Relaxed structures from a DFT study of these cases:
- bis(N,N'-diisopropylacetamidinato)manganese adsorbed on amorphous SiO2 with 4.1 OH per nm²
- the reaction O-H* + Mn(iPr-amd)2 → O-Mn(iPr-amd)* + HiPr-amd (Mn(iPr-amd)2 = bis(N,N'-diisopropylacetamidinato)manganese) on amorphous SiO2 with 4.1 OH per nm²

They can include metastable forms and reference structures, such as a clean host or a free molecule. Learned potentials proposed many of the starting structures, and made any amorphous part.

A slab (C16H46MnN4O60Si29, net moment 5 μB), relaxed in r2SCAN+rVV10 with the first 34 atoms held:
156
Lattice="12.0481 0 0 -0.1842 12.0409 0 0 0 32.5" pbc="T T F"
H 6.495 8.504 6
H 1.397 2.37 6.221
H 5.891 4.253 6.189
H 11.44 11.547 6.236
O 0.269 11.59 6.618
O 0.771 2.226 6.933
O 8.161 3.645 7.092
H 10.634 4.226 7.212
Si 6.606 3.958 7.436
Si 6.571 8.685 7.449
Si 0.771 0.764 7.654
O 7.192 10.182 7.744
H 2.94 4.14 7.884
Si 9.444 3.98 8.027
O 5.941 2.668 8.148
O 7.549 7.546 8.092
O 5.076 8.57 8.086
O 2.237 0.405 8.21
O 6.488 5.182 8.481
O 9.145 0.083 8.704
O 11.695 0.874 8.784
O 9.067 5.368 8.81
O 3.884 10.753 8.875
O 9.703 2.679 8.951
Si 7.654 6.183 8.968
Si 7.948 10.878 9
Si 3.326 0.06 9.346
Si 10.2 1.178 9.301
Si 4.285 9.267 9.312
O 8.806 9.659 9.647
O 2.968 8.441 9.835
O 6.863 11.426 10.101
O 5.329 9.28 10.562
O 2.308 11.819 10.685
Si 3.022 4.299 9.328
O 3.045 5.896 9.458
O 4.473 1.161 9.66
Si 5.366 2.511 9.666
O 4.384 3.74 9.992
O 1.804 3.611 10.148
O 7.317 6.398 10.543
Si 2.853 7.02 10.569
O 6.536 2.622 10.796
O 10.357 1.104 10.902
Si 9.193 9.459 11.212
O 1.401 6.774 11.251
O 11.729 3.295 11.543
O 10.686 9.97 11.478
O 4.119 7.046 11.597
Si 1.296 3.325 11.662
O 8.995 7.941 11.708
Si 7.121 11.485 11.715
O 9.046 3.189 11.772
Si 10.459 2.373 11.913
Si 4.958 8.414 11.916
O 7.98 0.863 12.023
Si 7.618 2.432 11.989
Si 7.648 7.074 11.965
Si 1.991 0.296 12.125
O 8.176 10.342 12.093
O 1.945 1.928 12.205
O 0.313 11.801 12.319
O 6.403 7.994 12.487
O 1.7 4.581 12.64
Si 1.175 6.127 12.727
Si 11.424 10.583 12.775
O 5.897 11.341 12.772
O 4 9.287 12.877
O 7.907 6.063 13.209
O 11.718 6.154 13.331
O 0.248 9.345 13.343
O 2.726 11.634 13.261
O 10.732 1.848 13.407
O 7.12 2.766 13.495
O 1.968 7.196 13.676
O 10.372 11.235 13.833
Si 3.361 10.312 13.957
Si 1.174 8.465 14.341
Si 10.307 0.691 14.45
H 3.679 4.877 14.433
Si 5.952 11.324 14.423
H 4.579 6.394 14.583
Si 8.246 6.566 14.725
O 9.731 7.216 14.681
O 8.761 0.981 14.802
H 5.417 4.841 14.764
Si 11.211 6.602 14.832
Si 7.409 1.887 14.855
H 7.223 8.633 14.854
O 2.288 9.501 14.878
O 7.121 10.329 14.918
O 6.24 0.781 15.014
C 4.487 5.376 14.971
O 4.521 10.786 14.953
O 7.216 7.724 15.249
O 0.162 7.769 15.402
H 9.604 9.821 15.741
O 11.246 0.884 15.758
O 8.215 5.371 15.811
H 7.661 3.797 15.948
O 11.252 5.354 15.859
H 7.269 10.241 15.947
H 10.419 4.884 15.979
O 7.391 2.868 16.122
H 2.067 5.699 16.249
H 11.356 0.12 16.328
C 4.201 5.405 16.471
H 2.998 7.191 16.469
H 4.101 4.366 16.808
H 7.933 5.671 16.794
C 2.909 6.146 16.779
C 9.861 9.767 16.797
H 10.881 10.14 16.93
N 5.328 6.046 17.134
H 9.874 8.713 17.084
Mn 6.48 7.891 17.325
H 8.866 11.585 17.341
H 2.999 9.304 17.359
H 3.454 11.001 17.428
N 7.547 9.928 17.465
C 8.872 10.53 17.666
H 2.685 6.127 17.848
C 6.1 5.434 17.99
C 3.182 10.138 18.037
H 6.316 3.325 18.225
H 9.987 5.683 18.212
N 7.309 6.065 18.153
C 6.489 10.377 18.185
H 5.648 0.201 18.303
N 5.536 9.487 18.336
H 7.404 0.358 18.358
H 2.252 10.361 18.567
H 4.709 3.935 18.654
C 5.774 4.15 18.694
C 6.381 11.791 18.689
H 9.582 7.3 18.792
C 9.558 6.238 19.047
C 4.287 9.781 19.024
C 9.315 10.477 19.127
H 3.805 7.689 19.21
H 10.32 10.894 19.239
C 8.129 5.805 19.336
H 9.339 9.44 19.47
H 8.143 4.729 19.554
H 6.076 4.201 19.74
H 4.434 10.628 19.706
H 8.647 11.035 19.783
H 6.328 11.829 19.779
H 10.195 6.084 19.92
C 3.909 8.562 19.858
H 7.578 7.626 20.35
H 2.962 8.722 20.376
C 7.573 6.55 20.548
H 4.681 8.346 20.599
H 6.541 6.258 20.756
H 8.171 6.361 21.442

A slab (C16H46MnN4O60Si29, net moment 5 μB), relaxed in r2SCAN+rVV10 with the first 34 atoms held:
156
Lattice="12.0481 0 0 -0.1842 12.0409 0 0 0 32.5" pbc="T T F"
H 6.495 8.504 6
H 1.397 2.37 6.221
H 5.891 4.253 6.189
H 11.44 11.547 6.236
O 0.269 11.59 6.618
O 0.771 2.226 6.933
O 8.161 3.645 7.092
H 10.634 4.226 7.212
Si 6.606 3.958 7.436
Si 6.571 8.685 7.449
Si 0.771 0.764 7.654
O 7.192 10.182 7.744
H 2.94 4.14 7.884
Si 9.444 3.98 8.027
O 5.941 2.668 8.148
O 7.549 7.546 8.092
O 5.076 8.57 8.086
O 2.237 0.405 8.21
O 6.488 5.182 8.481
O 9.145 0.083 8.704
O 11.695 0.874 8.784
O 9.067 5.368 8.81
O 3.884 10.753 8.875
O 9.703 2.679 8.951
Si 7.654 6.183 8.968
Si 7.948 10.878 9
Si 3.326 0.06 9.346
Si 10.2 1.178 9.301
Si 4.285 9.267 9.312
O 8.806 9.659 9.647
O 2.968 8.441 9.835
O 6.863 11.426 10.101
O 5.329 9.28 10.562
O 2.308 11.819 10.685
Si 3.018 4.295 9.33
O 3.008 5.891 9.463
O 4.469 1.166 9.661
Si 5.366 2.515 9.668
O 4.388 3.75 9.988
O 1.813 3.585 10.152
O 7.324 6.417 10.537
Si 2.845 7.021 10.573
O 6.535 2.619 10.799
O 10.352 1.091 10.902
Si 9.196 9.472 11.216
O 1.396 6.792 11.272
O 11.734 3.275 11.541
O 10.68 10.004 11.502
O 4.127 7.03 11.58
Si 1.3 3.315 11.666
O 9.002 7.959 11.715
Si 7.106 11.488 11.706
O 9.05 3.179 11.761
Si 10.458 2.361 11.911
Si 4.961 8.399 11.911
O 7.962 0.86 12.044
Si 7.617 2.436 11.995
Si 7.657 7.079 11.968
Si 2.015 0.286 12.139
O 8.179 10.36 12.104
O 1.953 1.921 12.225
O 0.338 11.793 12.381
O 6.406 7.993 12.49
O 1.687 4.584 12.634
Si 1.168 6.132 12.742
O 5.865 11.313 12.728
Si 11.42 10.587 12.813
O 3.971 9.258 12.852
O 7.94 6.047 13.173
O 2.772 11.629 13.264
O 10.731 1.832 13.401
O 11.714 6.145 13.367
O 0.222 9.331 13.37
O 7.14 2.78 13.502
O 1.96 7.196 13.699
O 10.371 11.244 13.885
Si 3.378 10.282 13.954
H 3.971 5.446 14.243
Si 1.171 8.468 14.368
Si 5.959 11.282 14.382
Si 10.311 0.718 14.494
H 5.299 4.296 14.455
H 8.03 10.434 14.564
H 3.154 3.118 14.652
Si 8.242 6.453 14.732
O 8.767 1.004 14.845
O 9.702 7.19 14.754
O 6.242 0.742 14.925
Si 7.381 1.875 14.853
Si 11.197 6.618 14.858
O 2.282 9.516 14.882
O 7.133 10.269 14.878
O 4.574 10.689 14.941
C 4.459 4.779 14.957
H 7.028 8.321 15.163
H 1.771 5.042 15.326
H 2.22 1.472 15.386
O 7.11 7.38 15.381
O 0.158 7.772 15.429
C 3.49 3.734 15.502
O 8.38 5.092 15.62
H 4.856 5.386 15.776
H 0.025 0.603 15.894
O 11.163 0.904 15.851
O 11.105 5.353 15.879
H 7.595 3.745 16.02
H 9.275 4.961 15.981
O 7.257 2.823 16.14
C 2.254 4.427 16.093
H 11.904 4.874 16.123
H 2.434 12.033 16.293
C 2.509 1.075 16.361
N 4.179 2.932 16.483
H 1.54 3.689 16.475
C 3.777 1.724 16.861
H 2.545 5.081 16.917
H 1.705 1.284 17.075
H 9.636 2.811 17.575
H 3.64 11.226 17.63
N 4.577 1.146 17.753
H 6.099 11.141 17.786
H 4.375 6.313 17.943
Mn 5.796 2.846 17.959
H 8.905 1.295 18.096
C 4.146 11.89 18.346
C 9.509 2.143 18.429
H 10.492 1.768 18.721
C 5.489 11.254 18.684
H 5.702 7.042 18.843
C 4.698 6.623 18.94
H 2.99 4.398 19.051
H 5.358 10.271 19.141
N 7.516 3.303 19.175
H 4.025 7.41 19.292
H 2.486 0.411 19.354
N 5.587 4.388 19.401
H 6.035 11.893 19.385
C 8.83 2.856 19.59
C 3.271 12.011 19.594
C 6.839 4.249 19.825
H 9.464 3.715 19.859
C 4.694 5.417 19.883
C 3.294 4.826 20.009
H 3.1 11.035 20.055
H 3.946 0.618 20.325
H 2.564 5.585 20.302
H 8.148 1.05 20.554
H 3.281 4.024 20.749
H 7.281 6.156 20.704
C 8.746 1.929 20.805
C 7.411 5.096 20.93
H 5.003 5.765 20.879
H 9.738 1.595 21.119
H 8.469 4.905 21.089
H 8.268 2.43 21.649
H 6.886 4.902 21.868

A slab (C16H46MnN4O60Si29, net moment 5 μB), relaxed in r2SCAN+rVV10 with the first 34 atoms held:
156
Lattice="12.0481 0 0 -0.1842 12.0409 0 0 0 32.5" pbc="T T F"
H 6.495 8.504 6
H 1.397 2.37 6.221
H 5.891 4.253 6.189
H 11.44 11.547 6.236
O 0.269 11.59 6.618
O 0.771 2.226 6.933
O 8.161 3.645 7.092
H 10.634 4.226 7.212
Si 6.606 3.958 7.436
Si 6.571 8.685 7.449
Si 0.771 0.764 7.654
O 7.192 10.182 7.744
H 2.94 4.14 7.884
Si 9.444 3.98 8.027
O 5.941 2.668 8.148
O 7.549 7.546 8.092
O 5.076 8.57 8.086
O 2.237 0.405 8.21
O 6.488 5.182 8.481
O 9.145 0.083 8.704
O 11.695 0.874 8.784
O 9.067 5.368 8.81
O 3.884 10.753 8.875
O 9.703 2.679 8.951
Si 7.654 6.183 8.968
Si 7.948 10.878 9
Si 3.326 0.06 9.346
Si 10.2 1.178 9.301
Si 4.285 9.267 9.312
O 8.806 9.659 9.647
O 2.968 8.441 9.835
O 6.863 11.426 10.101
O 5.329 9.28 10.562
O 2.308 11.819 10.685
Si 3.009 4.292 9.326
O 3.003 5.887 9.466
O 4.472 1.161 9.659
Si 5.363 2.514 9.667
O 4.375 3.741 9.991
O 1.786 3.584 10.123
O 7.32 6.419 10.537
Si 2.841 7.022 10.571
O 6.53 2.615 10.802
O 10.347 1.097 10.904
Si 9.194 9.472 11.216
O 1.388 6.813 11.265
O 10.674 10.004 11.509
Si 1.288 3.316 11.643
O 11.72 3.28 11.554
O 4.124 7.029 11.58
O 8.997 7.959 11.717
Si 7.103 11.488 11.704
O 9.036 3.175 11.78
Si 10.447 2.36 11.927
Si 4.956 8.4 11.91
Si 7.603 2.432 12.008
Si 7.654 7.079 11.968
Si 2.002 0.284 12.137
O 7.956 0.857 12.058
O 8.167 10.353 12.103
O 1.945 1.918 12.179
O 0.328 11.79 12.382
O 6.398 7.986 12.497
O 1.704 4.593 12.59
Si 1.169 6.133 12.728
O 5.855 11.312 12.719
O 3.96 9.26 12.844
Si 11.4 10.598 12.827
O 7.946 6.044 13.168
O 2.762 11.633 13.269
O 10.719 1.836 13.42
O 11.723 6.135 13.361
O 0.195 9.337 13.395
O 7.1 2.769 13.508
O 1.959 7.194 13.695
O 10.325 11.256 13.869
Si 3.366 10.282 13.951
H 2.657 2.66 14.414
Si 1.158 8.464 14.364
Si 5.955 11.267 14.368
Si 10.303 0.719 14.518
H 8.015 10.387 14.466
Si 8.276 6.421 14.727
H 0.98 3.103 14.784
O 9.732 7.152 14.76
O 6.23 0.719 14.938
O 8.76 1.049 14.884
Si 7.349 1.881 14.872
Si 11.227 6.566 14.875
O 2.28 9.501 14.882
O 7.14 10.26 14.855
O 4.575 10.668 14.935
H 7.034 8.266 15.147
C 1.977 2.963 15.208
H 2.495 5.047 15.165
O 7.141 7.337 15.401
O 0.172 7.749 15.44
H 4.567 3.744 15.584
O 8.416 5.052 15.602
O 11.266 0.738 15.8
H 1.915 2.149 15.936
C 2.478 4.223 15.894
H 9.326 4.909 15.92
O 11.195 5.296 15.872
H 7.488 3.714 16.068
O 7.138 2.805 16.158
H 0.006 4.952 16.276
C 3.899 4.006 16.406
H 2.871 6.759 16.521
H 11.2 1.338 16.57
H 4.307 4.891 16.896
H 2.013 11.58 16.909
H 3.456 0.774 17.015
N 1.532 4.515 16.973
H 3.917 3.18 17.122
H 9.508 3.336 17.342
C 2.497 6.769 17.543
C 2.823 11.964 17.533
H 3.586 11.188 17.617
H 1.859 7.645 17.667
C 1.724 5.521 17.856
H 0.083 10.861 18.089
H 9.39 1.015 18.212
H 3.346 6.88 18.221
C 9.304 3.142 18.395
N 11.317 1.859 18.451
H 8.226 3.167 18.544
Mn 0.786 3.279 18.523
H 10.518 11.338 18.622
C 0.132 0.855 18.716
N 1.382 1.268 18.816
C 9.899 1.801 18.791
H 11.811 7.605 18.753
C 11.58 11.457 18.819
C 2.5 0.341 18.913
H 9.768 3.94 18.984
N 1.141 5.286 19.017
H 3.942 1.912 19.229
H 1.992 11.479 19.449
C 3.61 0.996 19.724
C 11.761 7.136 19.738
H 4.47 0.33 19.814
H 10.882 6.487 19.753
H 11.805 11.054 19.809
C 0.969 6.315 20.028
H 1.837 6.989 20.025
C 9.673 1.541 20.279
H 8.608 1.56 20.516
H 11.624 7.919 20.488
H 10.073 0.575 20.592
H 3.261 1.256 20.725
H 10.169 2.319 20.866
H 0.03 4.964 21.419
C 0.884 5.647 21.392
H 1.787 5.072 21.601
H 0.752 6.387 22.183

A slab (C16H46MnN4O60Si29, net moment 5 μB), relaxed in r2SCAN+rVV10 with the first 34 atoms held:
156
Lattice="12.0481 0 0 -0.1842 12.0409 0 0 0 32.5" pbc="T T F"
H 6.495 8.504 6
H 1.397 2.37 6.221
H 5.891 4.253 6.189
H 11.44 11.547 6.236
O 0.269 11.59 6.618
O 0.771 2.226 6.933
O 8.161 3.645 7.092
H 10.634 4.226 7.212
Si 6.606 3.958 7.436
Si 6.571 8.685 7.449
Si 0.771 0.764 7.654
O 7.192 10.182 7.744
H 2.94 4.14 7.884
Si 9.444 3.98 8.027
O 5.941 2.668 8.148
O 7.549 7.546 8.092
O 5.076 8.57 8.086
O 2.237 0.405 8.21
O 6.488 5.182 8.481
O 9.145 0.083 8.704
O 11.695 0.874 8.784
O 9.067 5.368 8.81
O 3.884 10.753 8.875
O 9.703 2.679 8.951
Si 7.654 6.183 8.968
Si 7.948 10.878 9
Si 3.326 0.06 9.346
Si 10.2 1.178 9.301
Si 4.285 9.267 9.312
O 8.806 9.659 9.647
O 2.968 8.441 9.835
O 6.863 11.426 10.101
O 5.329 9.28 10.562
O 2.308 11.819 10.685
Si 3.016 4.293 9.33
O 3.02 5.889 9.458
O 4.473 1.163 9.66
Si 5.367 2.513 9.671
O 4.385 3.745 9.989
O 1.806 3.59 10.152
O 7.308 6.417 10.533
Si 2.852 7.018 10.568
O 6.529 2.619 10.814
O 10.352 1.095 10.902
Si 9.195 9.464 11.214
O 1.406 6.788 11.265
O 11.726 3.278 11.546
O 10.686 9.973 11.499
O 4.132 7.03 11.579
Si 1.293 3.312 11.666
O 8.992 7.95 11.707
Si 7.112 11.49 11.705
O 9.044 3.181 11.778
Si 10.453 2.361 11.917
Si 4.959 8.401 11.91
O 7.974 0.86 12.034
Si 7.613 2.432 12.011
Si 7.645 7.078 11.961
Si 2.003 0.283 12.138
O 8.177 10.354 12.103
O 1.94 1.914 12.215
O 0.332 11.771 12.367
O 6.404 7.999 12.496
O 1.688 4.577 12.633
Si 1.17 6.123 12.731
O 5.873 11.335 12.736
Si 11.425 10.562 12.809
O 3.975 9.264 12.85
O 7.915 6.039 13.164
O 11.702 6.172 13.313
O 2.76 11.627 13.266
O 10.725 1.823 13.406
O 0.225 9.312 13.384
O 7.139 2.75 13.526
O 1.964 7.177 13.699
Si 3.369 10.284 13.949
O 10.354 11.211 13.862
Si 1.185 8.447 14.369
Si 5.954 11.29 14.386
Si 10.316 0.686 14.47
H 8.009 10.408 14.541
Si 8.257 6.456 14.71
O 9.699 7.223 14.672
O 8.758 0.927 14.819
Si 11.178 6.587 14.813
Si 7.405 1.853 14.882
O 2.293 9.495 14.88
O 7.117 10.255 14.877
O 4.566 10.697 14.937
O 6.242 0.734 14.978
H 7.014 8.298 15.12
H 1.966 5.232 15.389
O 7.124 7.373 15.393
O 0.146 7.75 15.426
H 3.382 4.182 15.533
O 8.431 5.117 15.621
O 11.28 0.899 15.748
O 11.159 5.28 15.749
H 9.379 4.916 15.776
H 4.097 6.498 15.862
H 7.622 3.711 16.049
H 10.09 9.447 15.979
C 2.73 4.869 16.075
O 7.347 2.78 16.181
H 11.24 0.266 16.468
C 3.525 6.021 16.674
H 11.306 5.381 16.775
H 2.222 4.309 16.864
H 4.958 8.163 16.9
H 9.14 10.615 16.925
C 9.888 9.82 16.983
H 2.696 11.194 16.987
H 5.164 4.713 17.237
N 2.59 6.976 17.254
H 0.965 11.129 17.295
H 11.974 3.173 17.413
H 8.495 8.273 17.449
H 4.354 9.757 17.368
H 10.821 10.233 17.386
C 4.365 8.702 17.636
H 10.239 3.204 17.728
C 4.518 5.465 17.698
C 2.966 8.16 17.727
Mn 0.551 7.407 17.8
C 1.942 11.261 17.771
C 9.405 8.699 17.896
N 10.45 7.686 17.971
H 5.155 6.242 18.119
H 2.169 0.222 18.205
C 11.223 3.201 18.205
N 11.333 5.673 18.333
N 1.968 8.847 18.295
C 10.241 6.471 18.428
H 3.973 4.99 18.519
H 8.099 6.554 18.548
H 4.865 8.612 18.605
H 8.774 4.925 18.695
H 11.309 2.281 18.788
C 2.137 10.181 18.838
H 1.532 4.414 19.049
C 8.925 5.973 18.954
C 11.422 4.424 19.099
H 8.293 10.035 19.192
C 9.057 9.258 19.275
H 3.146 10.293 19.259
H 0.119 10.263 19.583
H 9.945 9.697 19.737
C 0.732 4.375 19.791
H 10.649 4.414 19.876
H 8.68 8.484 19.943
H 8.891 6.053 20.044
C 1.136 10.37 19.971
H 0.844 3.456 20.371
H 1.228 11.36 20.421
H 0.856 5.227 20.462
H 1.279 9.615 20.746

A slab (C16H46MnN4O60Si29, net moment 5 μB), relaxed in r2SCAN+rVV10 with the first 34 atoms held:
156
Lattice="12.0481 0 0 -0.1842 12.0409 0 0 0 32.5" pbc="T T F"
H 6.495 8.504 6
H 1.397 2.37 6.221
H 5.891 4.253 6.189
H 11.44 11.547 6.236
O 0.269 11.59 6.618
O 0.771 2.226 6.933
O 8.161 3.645 7.092
H 10.634 4.226 7.212
Si 6.606 3.958 7.436
Si 6.571 8.685 7.449
Si 0.771 0.764 7.654
O 7.192 10.182 7.744
H 2.94 4.14 7.884
Si 9.444 3.98 8.027
O 5.941 2.668 8.148
O 7.549 7.546 8.092
O 5.076 8.57 8.086
O 2.237 0.405 8.21
O 6.488 5.182 8.481
O 9.145 0.083 8.704
O 11.695 0.874 8.784
O 9.067 5.368 8.81
O 3.884 10.753 8.875
O 9.703 2.679 8.951
Si 7.654 6.183 8.968
Si 7.948 10.878 9
Si 3.326 0.06 9.346
Si 10.2 1.178 9.301
Si 4.285 9.267 9.312
O 8.806 9.659 9.647
O 2.968 8.441 9.835
O 6.863 11.426 10.101
O 5.329 9.28 10.562
O 2.308 11.819 10.685
Si 3.01 4.299 9.33
O 3.007 5.894 9.47
O 4.472 1.164 9.662
Si 5.364 2.517 9.67
O 4.377 3.745 9.988
O 1.795 3.6 10.149
O 7.324 6.423 10.536
Si 2.849 7.024 10.582
O 6.526 2.631 10.811
O 10.361 1.101 10.902
Si 9.201 9.476 11.212
O 1.411 6.797 11.3
O 10.688 10.008 11.476
O 11.727 3.287 11.565
O 4.136 7.034 11.584
Si 1.295 3.323 11.667
O 9.01 7.963 11.713
Si 7.114 11.493 11.705
O 9.045 3.184 11.783
Si 10.454 2.364 11.922
Si 4.971 8.401 11.913
O 7.977 0.866 12.011
Si 7.612 2.435 12.005
Si 7.669 7.081 11.965
Si 2.012 0.292 12.133
O 8.179 10.358 12.103
O 1.95 1.923 12.202
O 0.344 11.786 12.387
O 6.415 7.989 12.498
O 1.702 4.578 12.642
O 5.882 11.344 12.746
Si 1.188 6.125 12.768
Si 11.435 10.565 12.794
O 3.99 9.268 12.857
O 7.97 6.04 13.156
O 2.794 11.652 13.249
O 0.245 9.298 13.312
O 10.727 1.816 13.412
O 11.735 6.145 13.387
O 7.13 2.741 13.52
O 1.982 7.181 13.735
Si 3.38 10.302 13.941
O 10.365 11.191 13.862
H 3.993 2.831 13.981
Si 1.18 8.473 14.352
Si 5.96 11.284 14.397
Si 10.305 0.659 14.461
H 8.006 10.387 14.56
Si 8.315 6.402 14.714
O 8.739 0.896 14.769
H 1.969 1.43 14.81
H 3.327 4.264 14.782
O 9.747 7.18 14.751
Si 7.405 1.839 14.87
C 3.956 3.381 14.925
Si 11.251 6.607 14.894
O 2.271 9.546 14.855
O 7.11 10.242 14.887
O 4.564 10.705 14.947
O 6.233 0.731 14.992
H 4.963 3.72 15.173
H 7.013 8.191 15.172
O 7.163 7.269 15.422
O 0.162 7.825 15.436
H 1.318 2.881 15.593
O 8.52 5.018 15.552
C 1.988 2.021 15.725
O 11.194 0.755 15.804
H 9.438 4.913 15.871
O 11.291 5.343 15.897
H 3.731 7.319 15.941
H 11.651 1.577 15.993
C 3.393 2.516 16.048
H 7.688 3.675 16.044
H 4.04 1.64 16.162
O 7.374 2.755 16.178
H 1.621 1.399 16.544
H 4.661 8.624 16.697
H 11.717 5.432 16.825
C 4.05 7.742 16.896
N 3.329 3.279 17.272
H 2.257 8.861 17.259
H 4.677 6.998 17.397
H 5.213 1.409 17.631
C 2.855 8.096 17.771
H 9.912 4.243 18.008
N 2.061 6.892 17.961
Mn 2.3 4.837 18.139
H 9.585 5.982 18.108
H 0.401 8.968 18.236
C 4.044 3.068 18.373
N 0.279 5.612 18.369
C 0.811 6.868 18.354
C 5.112 2.025 18.519
H 11.015 7.956 18.48
H 6.08 2.494 18.7
C 9.893 5.105 18.68
C 0.018 8.082 18.739
H 3.952 9.541 18.954
C 3.321 8.663 19.111
C 11.258 5.299 19.335
H 4.889 1.385 19.375
H 11.773 3.204 19.4
N 3.694 3.887 19.372
H 9.13 4.914 19.438
H 6.296 4.638 19.543
H 3.905 7.912 19.648
H 2.48 8.955 19.741
H 0.079 8.257 19.816
C 11.659 4.04 20.097
H 5.284 5.968 20.104
H 11.171 6.118 20.06
C 5.66 4.974 20.363
C 4.483 4.019 20.578
H 0.564 4.182 20.611
H 10.903 3.766 20.836
H 4.885 3.041 20.88
H 6.273 5.061 21.264
H 3.14 5.483 21.411
C 3.583 4.524 21.699
H 2.772 3.819 21.891
H 4.145 4.67 22.623

A slab (C16H46MnN4O60Si29, net moment 5 μB), relaxed in r2SCAN+rVV10 with the first 34 atoms held:
156
Lattice="12.0481 0 0 -0.1842 12.0409 0 0 0 32.5" pbc="T T F"
H 6.495 8.504 6
H 1.397 2.37 6.221
H 5.891 4.253 6.189
H 11.44 11.547 6.236
O 0.269 11.59 6.618
O 0.771 2.226 6.933
O 8.161 3.645 7.092
H 10.634 4.226 7.212
Si 6.606 3.958 7.436
Si 6.571 8.685 7.449
Si 0.771 0.764 7.654
O 7.192 10.182 7.744
H 2.94 4.14 7.884
Si 9.444 3.98 8.027
O 5.941 2.668 8.148
O 7.549 7.546 8.092
O 5.076 8.57 8.086
O 2.237 0.405 8.21
O 6.488 5.182 8.481
O 9.145 0.083 8.704
O 11.695 0.874 8.784
O 9.067 5.368 8.81
O 3.884 10.753 8.875
O 9.703 2.679 8.951
Si 7.654 6.183 8.968
Si 7.948 10.878 9
Si 3.326 0.06 9.346
Si 10.2 1.178 9.301
Si 4.285 9.267 9.312
O 8.806 9.659 9.647
O 2.968 8.441 9.835
O 6.863 11.426 10.101
O 5.329 9.28 10.562
O 2.308 11.819 10.685
Si 3.014 4.294 9.331
O 3.003 5.89 9.465
O 4.47 1.165 9.661
Si 5.364 2.516 9.666
O 4.385 3.749 9.988
O 1.809 3.586 10.154
O 7.324 6.416 10.538
Si 2.843 7.022 10.575
O 6.539 2.624 10.791
O 10.354 1.091 10.902
Si 9.2 9.473 11.215
O 1.396 6.794 11.278
O 10.686 9.996 11.498
O 11.737 3.27 11.557
O 4.127 7.03 11.58
Si 1.304 3.312 11.672
O 9.001 7.959 11.715
Si 7.11 11.489 11.704
O 9.054 3.179 11.765
Si 10.46 2.356 11.919
Si 4.96 8.4 11.911
O 7.965 0.863 12.034
Si 7.619 2.437 11.985
Si 7.655 7.082 11.967
Si 2.017 0.285 12.143
O 8.182 10.361 12.103
O 1.96 1.92 12.225
O 0.34 11.789 12.374
O 6.406 7.995 12.49
O 1.694 4.583 12.636
Si 1.173 6.131 12.748
O 5.869 11.322 12.729
Si 11.429 10.581 12.809
O 3.972 9.261 12.85
O 7.938 6.054 13.178
O 2.778 11.629 13.265
O 10.722 1.823 13.412
O 11.719 6.138 13.377
O 0.232 9.324 13.365
O 7.128 2.777 13.489
O 1.964 7.191 13.707
O 10.365 11.231 13.867
Si 3.378 10.282 13.956
H 3.959 5.4 14.19
Si 1.178 8.469 14.37
Si 5.957 11.289 14.38
Si 10.298 0.691 14.486
H 5.332 4.318 14.461
H 8.03 10.443 14.537
H 3.241 3.065 14.744
Si 8.245 6.474 14.731
O 8.743 0.976 14.819
Si 7.372 1.869 14.835
O 9.71 7.195 14.756
O 6.219 0.752 14.93
C 4.476 4.796 14.939
Si 11.204 6.622 14.864
O 2.291 9.511 14.886
O 7.141 10.288 14.877
O 4.581 10.682 14.941
H 7.038 8.351 15.156
H 1.763 4.941 15.3
O 7.122 7.412 15.38
O 0.164 7.776 15.433
H 2.317 1.486 15.631
C 3.552 3.746 15.552
O 8.377 5.116 15.627
H 4.851 5.465 15.718
O 11.214 0.779 15.81
O 11.118 5.365 15.9
H 7.641 3.755 15.967
H 9.252 5.016 16.038
O 7.311 2.832 16.116
C 2.287 4.418 16.107
H 11.934 4.925 16.164
H 2.985 0.019 16.358
C 2.738 1.064 16.541
H 10.894 1.301 16.552
N 4.276 3.04 16.581
H 1.62 3.672 16.552
H 2.553 5.148 16.875
C 3.945 1.828 17.015
H 1.957 1.075 17.307
H 9.84 3.045 17.317
H 4.585 6.564 17.742
H 6.172 11.22 17.673
N 4.788 1.347 17.929
H 9.131 1.571 17.994
Mn 5.955 3.075 17.971
H 3.743 11.472 18.054
C 9.763 2.435 18.222
H 10.76 2.086 18.51
H 5.969 7.346 18.496
C 4.619 0.081 18.606
C 4.973 6.943 18.691
C 5.785 11.414 18.675
N 7.816 3.665 18.973
H 3.287 4.735 19.039
H 4.328 7.758 19.028
H 6.69 0.007 19.2
H 5.71 10.463 19.207
N 5.893 4.743 19.267
C 9.144 3.246 19.359
H 9.802 4.114 19.524
C 7.175 4.657 19.594
C 5.024 5.809 19.718
C 4.052 0.3 20.009
H 3.082 0.8 19.961
C 3.634 5.226 19.953
H 2.917 6.002 20.228
H 7.647 6.637 20.269
H 8.494 1.53 20.494
H 3.745 11.396 20.543
H 4.729 0.939 20.583
C 9.121 2.413 20.642
C 7.818 5.603 20.574
H 3.66 4.475 20.743
H 8.889 5.443 20.664
H 5.381 6.225 20.67
H 10.124 2.084 20.929
H 8.699 2.988 21.467
H 7.372 5.484 21.564
